[r2SCAN] boundary diffusion of F in hcp Ru along the (10-11)[1-210] symmetric tilt boundary (remark: this method missed its lab check): migration barrier of the F_Ru–V_Ru complex in the [1-210] direction = 2.50 eV, migration barrier of the F_Ru–V_Ru complex in the [10-1-2] direction = 3.08 eV, diffusion barrier of interstitial F along [1-210] = 0.53 eV, diffusion barrier of interstitial F along [10-1-2] = 1.80 eV